First-principles data

rev-vdW-DF2//r²SCAN+rVV10 gives the etch step (*O)TiF3 + HF(g) + H2O(g) → *OH + H2O(g) + TiF4(g) (HF breaking the last Ti-O back bond, with H2O as the proton's relay; once the site has reacted with 2 HF; Ti in place of the reacting Si atom; the site also has a dative bond to *OH) on hydroxylated α-cristobalite SiO₂(101) (4.9 OH/nm², single silanols) (supercell cross-section 1.63 nm²) (remark: r2SCAN+rVV10 missed its lab check on barriers; a higher saddle may lie on the way; the saddle covers only a later part of the step) an activation barrier (from an intermediate) of 0.60 eV, a transition-state energy (relative to the separated reactants) of -0.67 eV and an overall barrier (largest rise from any state to a later one, desorption included) of 1.60 eV.

rev-vdW-DF2//r²SCAN+rVV10 gives the reaction GeH4(g) → GeH3* + H* (dissociative adsorption) at the two atoms of one dimer (bare Si and bare Si) on clean Si(001)-2×1 with one Ge atom just underneath the site (periodic surface cell, 2.36 nm²) (remark: r2SCAN+rVV10 missed its lab check on barriers) an activation barrier (from the adsorbed state) of 0.35 eV, a transition-state energy (relative to the separated reactants) of -0.07 eV and a reverse barrier of 2.11 eV.

rev-vdW-DF2//r²SCAN+rVV10 gives the reaction Ru(C6H6)(chd) → Ru(chd)* + C6H6* (Ru(C6H6)(chd) = (benzene)(1,3-cyclohexadiene)ruthenium) at a full inhibitor layer of aniline (bound by aniline → C6H6N* + ½ H2; 4.5 per nm²), less one molecule per cell, on clean TiN(100) (simulation cell cross-section 1.78 nm²) (remark: not checked against measurements; from a constrained structure, not a true saddle; its electronic state is in doubt) an activation barrier (from the adsorbed state) of 3.29 eV.

HSE06-D3(BJ)//r²SCAN+rVV10 with a CCSD(T) cluster correction predicts that the etch step (*N)2(*NH)Si(OH) + HF(g) → (*N)2SiF(OH)···*NH2 (HF adding across the Si-N back bond (to *NH), with a neighbouring group of the surface as the proton's relay) on β-Si₃N₄(0001) surface with 6.0 OH groups and 6.0 NH groups per nm² (supercell cross-section 1.50 nm²) (remark: r2SCAN+rVV10 missed its lab check on barriers; the surface is metastable, as it has a lower form) has an activation barrier (from the adsorbed state) of 1.14 eV, a transition-state energy (relative to the separated reactants) of 0.75 eV and a reverse barrier of 0.23 eV.

r²SCAN+rVV10 predicts that the reaction H* + H* → H2(g) (recombinative desorption) with one atom from each of two neighbouring top atoms that aren't dimerised (SiH-H and SiH-H) on H-covered Si(001)-2×1 (2.36 nm² cell) (remark: this method missed its lab check on barriers; a lower path may exist) has an activation barrier of 2.71 eV and a reverse barrier (from the adsorbed products) of 2.54 eV.

rev-vdW-DF2//r²SCAN+rVV10 predicts that the reaction SiMe3(OMe) → SiMe3* + OMe* (SiMe3(OMe) = methoxytrimethylsilane) on bare ruthenium(0001) (simulation cell cross-section 1.01 nm²) (remark: r2SCAN+rVV10 missed its lab check on barriers; from a constrained structure, not a true saddle) has an activation barrier (from the adsorbed state) of 0.72 eV and a transition-state energy (relative to the separated reactants) of -0.02 eV.

rev-vdW-DF2//r²SCAN+rVV10 predicts that the reaction O-H* + Hf(NMe2)4 → O-Hf(NMe2)3* + HNMe2 (Hf(NMe2)4 = tetrakis(dimethylamido)hafnium) on amorphous HfO2 with 6.7 OH per nm² (1.19 nm² cell) (remark: r2SCAN+rVV10 missed its lab check on barriers; a lower path may exist; includes a rearrangement of the surface; one patch of a glass that a learned potential made) has an activation barrier (from the adsorbed state) of 0.01 eV.

HSE06-D3(BJ)//r²SCAN+rVV10 gives the ligand transfer F* + SiHCl(CH3)2 → Cl* + SiHF(CH3)2, which hands Cl to a top Al atom (originally bonded to 2 O and 2 F) on fluorinated α-Al₂O₃(0001), θ(F) = 10.2 nm⁻² (1.37 nm^2 surface supercell) (remark: r2SCAN+rVV10 missed its lab check on barriers; the starting site has a lower form) an activation barrier (from the adsorbed state) of 0.48 eV, a transition-state energy (relative to the separated reactants) of -0.29 eV, a reverse barrier (from the adsorbed products) of 0.59 eV and an overall barrier (largest rise from any state to a later one, desorption included) of 0.66 eV.

rev-vdW-DF2 on r²SCAN+rVV10 geometries predicts that the reaction Si-O + H2O → Si-OH + H-O of one molecule with one Si-O bond in amorphous Al2SiO5 (mean over 3 typical bonds) (remark: barely checked against measurements; a learned potential made the glass; probably about 0.2 eV too low, to judge by coupled cluster on molecules; the search is unsure in glasses with a metal; at some sites the attacked bond doesn't fully break; includes the molecule's move from another atom, where it may react more easily; at some sites a higher saddle may lie on the way) has an activation barrier (from the molecule's lowest state beside the bond) of 2.19 eV.

optB88-vdW//r²SCAN+rVV10 gives the reaction O-H* + SiMe2(NMe2)2 → O-SiMe2(NMe2)* + HNMe2 (SiMe2(NMe2)2 = bis(dimethylamino)dimethylsilane) on amorphous TiO2 with 4.1 OH per nm² (1.46 nm² cell) (remark: r2SCAN+rVV10 missed its lab check on barriers; one patch of a glass that a learned potential made; the saddle may be that of another motion) an activation barrier (from the adsorbed state) of 0.30 eV and a transition-state energy (relative to the separated reactants) of -1.11 eV.